Formula & Case & Method & W–N separation for the bond that undergoes scission in the reaction [Å] & MBO(W–N) for the bond broken during the reaction & Si–Cl separation for the bond that undergoes scission in the reaction [Å] & MBO(Si–Cl) for the bond broken during the reaction & r(W–Cl) for the bond made in the reaction [Å] & Mayer bond order of the W–Cl bond formed in the reaction \\
\hline
reactant complex of the gas-phase ligand exchange W((CH3)3CN)2(N(CH3)2)2 + SiH2Cl2 → W((CH3)3CN)2(N(CH3)2)Cl + SiH2ClN(CH3)2 & singlet & ωB97X-D3(BJ) & 2.13 & 0.60 & 2.12 & 0.92 & 2.96 & 0.24 \\